crystal; symmetry; case; functional; result
Sc15In16AsO48; R3; -; r2SCANh; volume 12.2 Å³/atom
BaPtAs; P213; (110) surface; r2SCAN meta-GGA; WF 2.00 eV
CaMnCl4; I4_1/a; -; r2SCAN+U+rVV10; incompressibility 42 GPa
hexagonal Sc3In; P63/mmc; (30-31) surface; r2SCAN meta-GGA; surface energy 1.27 J/m2
Cu2ZnGeTeS3; Cm; elements: metals; r2SCAN meta-GGA; minimum anti-site pair energy 0.17 eV
BiSc7In8Se16 (1 1 -1) surface; C2/m; -; r2SCAN meta-GGA; surface energy 0.32 J/m2
Sr2Mn(PO4)(P2O7); P2_1/c; -; r2SCAN+U; volume 12.7 Å³/atom
In2AsP (0 0 1) surface; P-4m2; -; r2SCAN+rVV10; surface energy 0.97 J/m2
BaNiZn2; Cmcm; -; r2SCAN meta-GGA; incompressibility 50 GPa
ErTl7; P4/mmm; -; r2SCAN+rVV10; "ρ_calc 12.15 g/cm3; energy above the convex hull of competing phases 56 meV/atom; DOS at E_F 0.45 per eV per atom"
ScHf5; P-62m; -; r2SCAN meta-GGA; "ρ_calc 11.51 g/cm3; energy above the convex hull of competing phases -3 meV/atom; cohesive energy per atom 5.98 eV/atom; DOS at E_F 0.60 per eV per atom"
Mo3Ni3C; Fd-3m; -; revTPSS; calculated electronic band gap 0.00 eV